{"formula": "amorphous In-Ga oxide (In:Ga = 2:1)", "case": "O atom (bonded to 2 In and 1 Ga; 3.84 Å from the defect) at an O vacancy (charge 0; the missing O was bonded to 4 In; nearest metals In at 1.8 Å, In at 1.9 Å, In at 2.4 Å, In at 2.5 Å and Ga at 3.5 Å)", "xc": "HSE06 on r2SCAN geometries", "remark": "such values missed their lab check; a learned potential made the glass", "quadrupole coupling C_Q of ¹⁷O [MHz]": 4.92}
{"formula": "amorphous SiO2 with one OH group to six Si (modelled as Si36O75H6)", "case": "reaction Si-OH + H2S → Si-SH + H2O of one molecule with one Si-OH bond, at one 1.61 Å bond picked for a low transition state, with the attacked Si bonded to 4 O, and the leaving O to 1 H and 1 Si at an angle of 119° to the bond", "xc": "rev-vdW-DF2 on r2SCAN+rVV10 geometries", "remark": "barely checked against measurements; the glass is a bond-switching model; probably about 0.2 eV too low, to judge by coupled cluster on molecules; the highest of 2 saddles", "transition-state energy (relative to the free gas and the empty glass) [eV]": 1.17, "activation barrier (from the molecule's lowest state beside the bond) [eV]": 1.64}